When the Ni-Ag-Sn compound Ni3AgSn3 (Cm) is calculated with GGA-PBEsol, the average volume per atom is 16.8 Å3/atom.
When Au3Ag4Cu2In3 (P3m1) is calculated with r²SCAN, the average volume per atom is 17.9 Å3/atom.
We ran DD-RSH-CAM on Cs4Au2BiP (cesium gold bismuth phosphide) (Amm2) and found that its computed band gap is 1.66 eV.
We ran MACE-MPA-0 (machine-learned potential) on IrMn7 (Fm-3m) and found that its bulk modulus is 144 GPa.
When FeCo3Pt (P21/m) (+0.75% biaxial strain in the (001) plane) is calculated with HSE, the computed band gap is 0.00 eV.
When Mg2MnPN4 (Fmm2) is calculated with optB86b-vdW, the total magnetic moment per atom is 0.00 Bohr magnetons per atom.
When C8H28F10N4O2Ti2 (P21/c) is calculated with DFT-LDA (remark: not the ground state), the total magnetic moment per atom is 0.00 Bohr magnetons per atom.
When TaNbS4 (Cm) is calculated with MS-PBEl, the DOS within ~0.4 eV of E_F is 0.613 states/eV per atom.
We ran HSE06+D3 on Ga6Al2Se5S3 (P3m1) (biaxial ε_∥ = +1.5%, (0001) plane) and found that its lattice parameter a is 3.742 Å, its unit-cell parameter c is 32.35 Å, its density ρ is 4.077 g/cm^3, its average nearest-neighbour interatomic distance is 2.420 Å, its shortest bond length from Ga to its first coordination sphere is 2.383 Å and its distance from Ga to its farthest first-shell neighbor is 2.504 Å.
When C10H12N2O8Se2 (P-1) is calculated with HSE06+D3, the computed lowest direct bandgap is 5.321 eV.
When BeCd3S2Se2 (R3m) is calculated with r²SCAN, the hole effective mass m_h* harmonically averaged over directions is 0.365 m_0.
When MgMoMn2B4 (magnesium molybdenum manganese boride) (Pmmm) is calculated with PBEsol+DMFT, the computed band gap is 0.00 eV.